Computed values

r²SCAN on HSE06 geometries gives the zinc-tantalum pair (ZnSn–TaSn) in rutile O₂Sn (charge 0, spin 1/2, about Cs symmetry, nucleus: Sn with 6 O at 2.00 to 2.17 Å, 2.17 Å from the atom with the most spin) (remark: the isotropic part lacks core polarization) an isotropic ¹¹⁹Sn hyperfine coupling constant A_iso of 125 MHz and an anisotropic ¹¹⁹Sn hyperfine coupling constant b (A∥ = a + 2b) of 6.01 MHz.